{"compound": "monoclinic S2 Se1", "space_group": "C2", "system": "[010] axis strained uniaxially by +1.5%", "method": "rev-vdW-DF2", "remark": "doubtful: it relaxed to a cell whose proportions differ from the given one's by over 8%", "calculated band gap E_g [eV]": 1.33}
{"compound": "monoclinic Al2 Cu2 S1 Se1 Te2", "space_group": "C2", "method": "PBEsol", "remark": "doubtful", "static dielectric constant": 11.1}
{"compound": "CSbO3", "space_group": "R-3m", "method": "r2SCAN+D3(BJ)", "remark": "without LO-TO splitting", "top zone-centre optical mode [cm⁻¹]": 1507}
{"compound": "hexagonal Mo1 Ni1 Ru2", "space_group": "P-6m2", "system": "pressurized to 4.5 GPa", "method": "vdW-DF-cx", "average volume per atom [Å3/atom]": 13.2}
{"compound": "cubic Ag1 Ga1 Hf1 Pd1", "space_group": "F-43m", "method": "HSE06", "remark": "doubtful: it includes the strain energy of another functional's geometry", "formation energy from the elements [eV per atom]": -0.48}
{"compound": "tetragonal Nb1 Sb1 Ti1", "space_group": "I4/mmm", "method": "HSE06", "remark": "without LO-TO splitting", "top zone-centre optical mode [cm⁻¹]": 271}
{"compound": "trigonal Mg1 P2 Zn2", "space_group": "P-3m1", "method": "r²SCAN", "electron effective mass m* [m0]": 0.23}
{"compound": "RuNiRh", "space_group": "I4mm", "method": "optB88-vdW", "average volume per atom [Å3/atom]": 13.1}
{"compound": "orthorhombic Br1 Cl2 I1 O4 Tl4", "space_group": "Fmm2", "method": "r2SCAN+D3(BJ)", "maximum phonon frequency at Γ (simulation cell) [cm⁻¹]": 554.4, "mixing enthalpy with respect to Pmm2 Tl2O2ClBr and Pmm2 Tl2O2ClI [meV/atom]": -3.532}
{"compound": "Ra2YMoO6", "space_group": "Fm-3m", "system": "+1.5% biaxial strain in the (001) plane, other dimensions held", "method": "GAM", "DOS near E_F (about ±0.2 eV) [states/eV per atom]": 0.482, "strain-induced change in total energy [meV/atom]": 5.618, "mean biaxial stress (tension positive) [GPa]": 4.140}
{"compound": "trigonal Al1 As1 Ga2 N2", "space_group": "P3m1", "system": "pressurized to 2 GPa", "method": "HSE06", "DOS near E_F (about ±0.4 eV) [states/eV per atom]": 0.080}
{"compound": "Sc2SnP", "space_group": "Cmcm", "method": "r²SCAN", "average volume per atom [Å3/atom]": 21.5}